compound; system; functional; remark; energy of reaction with all species adsorbed separately [eV]
SiH2I2* → SiHI2* + H* on Si-terminated IrSi(011) (b < a < c) with 8.9 Cl nm⁻² preadsorbed; A = 1.57 nm²; r2SCAN+rVV10//rev-vdW-DF2; "not checked against measurements; it may split as it lands"; -1.49